First-principles data

Ni$_6$Al$_2$O$_9$ (P$\bar{3}$1m) | hybrid DFT (HSE06) | heat of formation: -1.92 eV per atom
BaZn$_3$Al$_2$ (C2) | DFT (r2SCAN) | heat of formation: -0.23 eV per atom
CsSn7Se8S6 (R-3) | r2SCAN+rVV10 | shear modulus: 12 GPa | Young's modulus: 31 GPa
MgCu2SiTe4 (Pc, #7) | hybrid DFT (HSE06) | computed energy band gap: 1.39 eV
(031)-oriented Ni$_2$PtSi$_6$ surface (Immm), no spin | DFT (LDA) | E$_{surf}$: 1.15 J m-2
Mo$_5$O$_{12}$ (Ia$\bar{3}$d) | r2SCAN+U | largest site-resolved magnetic moment: 1.68 μB | J$_s$: 0.00 T | energy gain of the FM state over the most stable alternative spin configuration: -11 meV per magnetic atom
Ba$_4$Lu$_3$HO$_7$I$_2$ (I4mm) | HSEsol | computed energy band gap: 4.96 eV
rock-salt CaO (Fm-3m), ion: O, by: vacancy, charge: 0, directions: 1 | r2SCAN (on a learned potential's structures, which DFT didn't relax again where its forces were small, with any size correction from that potential's own relaxations) | O vacancy migration energy (neutral supercell, easiest path): 3.71 eV
NiCu12Ga3 (Im-3m) | r2SCAN-L | heat of formation: -0.05 eV per atom
Ir3Si (P4/mbm) | DFT (r2SCAN) | crystal density: 18.35 g/cm3 | energy relative to competing phases: 38 meV atom⁻¹ | cohesive energy (E$_{coh}$): 6.87 eV per atom | DOS at the Fermi level: 0.31 per eV per atom; vs measured: Ir3Si (I4/mcm): density = 18.511 g/cm³ (X-ray)
(111)-oriented Mg$_4$Ir$_7$Si$_6$ surface (Im$\bar{3}$m) | DFT (r2SCAN) | work function Φ: 4.65 eV
(230)-oriented MgZnSi$_2$N$_4$ surface (Pc) | DFT (r2SCAN) (remark: may be polar) | E$_{surf}$: 2.37 J m-2
Sc$_3$Ti$_3$BTe$_2$ (P$\bar{6}$2m) | DFT (r2SCAN) | atomic volume: 18.8 Å³ per atom
Ni$_2$RhAu$_2$Zn$_3$Ga (I4mm) | DFT (r2SCAN) | magnetic moment: 0.00 μ_B/atom
Zn$_2$(NH$_2$)F$_3$ (Pmn2$_1$) | DFT (r2SCAN) | magnetic moment: 0.00 μ_B/atom
SnV16S24 (P-1) | hybrid DFT (HSE06) | computed energy band gap: 0.47 eV